Simulation summary

Crystal, Theory, Remark, Cahill-Pohl minimum thermal conductivity at 300 K [W/(m K)], Cahill-Pohl minimum thermal conductivity at high temperature [W/(m K)], Longitudinal speed of sound [km/s], Transverse speed of sound [km/s]
"SiO2–B2O3–CaO–Al2O3 glass (62.8 mol% SiO2, 13.4 mol% B2O3, 20.9 mol% CaO, 2.9 mol% Al2O3)", r2SCAN+rVV10, a learned potential made the glass, 1.0, 1.2, 5.77, 3.20